Simulation summary

amorphous form of InGaZnO₄, In atom (neighbours O at 2.12, 2.13, 2.13, 2.16, 2.28 and 2.35 Å; nearest metal Zn at 2.95 Å; 5.66 Å from the defect) at an O vacancy holding one H (charge 0; as H on metal; the missing O was bonded to 1 Ga and 2 Zn; nearest metals Ga at 1.7 Å, Zn at 2.1 Å, In at 2.6 Å, Zn at 3.0 Å and Zn at 3.4 Å) by DFT-r2SCAN (remark: not checked against measurements; a learned potential made the glass; this method's Ga and In couplings were 30 to 70% too small in two measured radicals; the isotropic part lacks core polarization; this form is never the stable one in HSE06) -> isotropic ¹¹⁵In HFCC 60.8 MHz, smallest-magnitude eigenvalue of the In-115 hyperfine matrix 59.8 MHz, ¹¹⁵In A-tensor principal value (middle by absolute value) 60.5 MHz, principal hyperfine parameter A_ii of ¹¹⁵In (largest in magnitude) 62.1 MHz